formula, space group, system, method, remark, result
YZnAsO, P4/nmm, "neutral O vacancy, 32-atom cell, from the pure elements", MACE-MPA-0 (machine-learned potential), -, E_f 5.79 eV
GeSb2S2Te2, "R3m, rhombohedral", -, r²SCAN+rVV10, -, computed band gap 0.83 eV
MgCd2SeTe2, "P3m1, trigonal", -, PET-MAD-S 1.6 (machine-learned potential), -, bulk modulus 40 GPa
SnGe2C3 (010), "Imm2, orthorhombic", H-terminated 20.0 Å slab, HSE06@PBE, -, conduction band minimum below the vacuum level 2.35 eV
IrO2, P42/mnm, "(100) surface, 9.0 Å film", DFT-PBE, doubtful: it includes the strain energy of another functional's geometry, surface energy σ 2.06 J/m2
WTeO6 (10-10), "R-3, rhombohedral", thickness t = 5.9 Å, DFT-PBEsol, -, average nearest-neighbor distance 1.797 Å; film thickness t from the outermost nuclear positions 6.871 Å; minimum interatomic distance 1.690 Å
zinc aluminate, "Cmcm, orthorhombic", "Cu incorporated on the Zn sublattice, on 1 of 6 sublattice sites", DFT-PBEsol, -, cell length a 2.782 Å; b-axis length 9.200 Å; unit cell dimension c 9.517 Å; average distance from the impurity site to the 6 nearest atoms 2.164 Å; ΔV_atom/V_atom 0.080 %
Ru2CoNi3Al6 (010), "Cmmm, orthorhombic", thickness t = 12.5 Å, DFT-PBEsol, doubtful: it includes the strain energy of another functional's geometry, surface energy σ 2.23 J/m2
SnGe, F-43m, -, DFT (LDA), -, D(E) averaged from about 0.4 eV below to about 0.4 eV above EF 0.043 states/eV per atom; ΔH_mix from the Fd-3m end members Ge and Sn 44.98 meV atom⁻¹
Ga2AlSb3 (110), "C2221, orthorhombic", thickness t = 11.6 Å, HSE06@PBE, -, computed direct band gap 0.861 eV
nickel trialuminide, "Cmmm, orthorhombic", "neutral Ni vacancy, supercell of 48 atoms", DFT-PBEsol, -, mean outward relaxation of the nearest neighbours around the defect 0.043 Å; maximum atomic displacement in the host lattice 0.104 Å
RuIr, "P-6m2, hexagonal", "neutral Ru-on-Ir antisite, supercell of 36 atoms", DFT-PBEsol, -, D(E) averaged from about 0.4 eV below to about 0.4 eV above EF 0.933 states/eV per atom